Compound  System  Functional  Remark  Bond length O-Hf [Å]  Bond length O-Co (to the adsorbate) [Å]  Hydrogen-bond length from H to its acceptor (accepted from O) [Å]
hydroxylated (-111) surface of monoclinic HfO2 with 2.3 terminal and 2.3 bridging OH groups per nm²  surface O atom (bonded to Hf, and to Co of the adsorbate; accepting an H bond from O; 0.1 Å below the adsorbate-free surface's top heavy atom) beside the adsorbed product of the step O-H* + CoCp2 → O-Co(C5H5)* + CpH, adsorbed at a surface density of 0.76 × 10¹⁴ per cm²  r²SCAN+rVV10  the product may have lower forms  1.95  1.83  1.76